r²SCAN run on diamond cubic Si, substitutional gold neighboring fluorine in an interstitial position, charge +2 (remark: such values missed their lab check; one k-point can split like atoms by about 0.3 eV; the frozen core may make Si's shifts 10 to 20% too large) finished: Si 2p binding-energy shift from the defect-free crystal in the initial-state approximation (average of 3 atoms 2.5 Å from the defect center) = 1.09 eV, initial-state shift in Si 2p core-electron binding energy (ΔCEBE) from its perfect-crystal value, for a single atom 2.9 Å from the defect center = 1.05 eV, mean Si 2p BE shift vs. defect-free bulk in the initial-state approximation (2 atoms 3.8 Å from the defect centre, lower-valued of 2 groups at this distance) = 0.61 eV, silicon 2p initial-state chemical shift in binding energy, referenced to the perfect lattice and averaged over the 3 atoms in the higher-valued of 2 distinct sets lying 3.8 Å from the centre of the defect = 0.70 eV, Si 2p binding-energy shift from the defect-free crystal in the initial-state approximation (average of 3 atoms 4.1 Å from the defect center) = 0.28 eV, initial-state shift in Si 2p core-electron binding energy (ΔCEBE) from its perfect-crystal value, for a single atom 4.4 Å from the defect center = 0.55 eV